Computed values

According to PBEsol, Cr2Mn3NbRu6 (space group C2/m, No. 12) has a density of states within about 0.4 eV of the Fermi level of 0.955 states/eV per atom, a spin polarisation near the Fermi level of 55.95 %, a largest spin moment on one atom of 3.138 μB and an energy of mixing from NbMnRu2 and CrMnRu2 in the P4/mmm structure of 10.79 meV/atom.

According to HSE06, Hf substituting for V in TaV2Ge6 (space group C222) (1 in 8) has a density of states within about 0.4 eV of the Fermi level of 0.317 states/eV per atom.